Simulation summary

SrLaTiO4 (C2/m, no. 12); r²SCAN; largest atomic moment 0.62 μB; magnetisation 0.00 T; size of the spin polarisation at Fermi level 0.0 %; lead of parallel spins over the best other order -5 meV per magnetic atom
NdFeN2 (P3121, no. 152); r²SCAN (remark: 4f moments left out); largest atomic moment 2.93 μB; magnetisation 0.00 T; lead of parallel spins over the best other order -720 meV per magnetic atom
BaPdHg2 (Cmcm); r²SCAN; volume 26 Å³/atom
La2PtAs (I41/amd, no. 141); r²SCAN; shear modulus 26 GPa; Young's modulus 69 GPa
CuCoF6 (C2/m, no. 12); r2SCAN+U; calculated least direct gap 1.90 eV
stannous oxide (Pbcm, no. 57); GGA-PBE; density 5.69 g/cm³; energy above competing phases 46 meV/atom; cohesive energy 4.36 eV/atom [expt.: SnO (P4/nmm): density 6.45 g/cm³ (given as specific gravity), cohesive energy 837.1 kJ/mol (standard enthalpy of atomisation at 298 K)]
Sr2MnRuO6 (I4/m, no. 87); HSE; formation energy -2.1 eV/atom
TlAcSe2 (I41/amd); r2SCANh; calculated band gap 2.1 eV
Na2MgI4 (I-4, no. 82); r²SCAN; density 3.13 g/cm³; energy above competing phases 67 meV/atom; cohesive energy 2.58 eV/atom
AgCuAl2Te4 (I-4); r2SCAN+rVV10; magnetic moment 0.0 μB/atom
EuMnSi (P63/mmc); r²SCAN; calculated band gap 0.0 eV
OsTeSe (Pmn21); r²SCAN; bulk modulus 140 GPa
Hf3NiCu2Al3 (P-62m, no. 189); r²SCAN; shear modulus 84 GPa; Young's modulus 211 GPa
Rb3TaTe4 (Cmcm, no. 63), spin-unpolarized; r2SCAN+rVV10; density 4.59 g/cm³; cohesive energy 3.54 eV/atom
Na4Bi2HgO8 (P2); r²SCAN; formation energy -1.3 eV/atom
CsCuCl2 (Cmcm); r²SCAN; calculated least direct gap 2.46 eV